First-principles data

According to HSE06+D3, AgMn$_{16}$O$_{48}$Cl$_{15}$ (Pm, monoclinic) has a net spin moment of 0.00 μ_B/atom.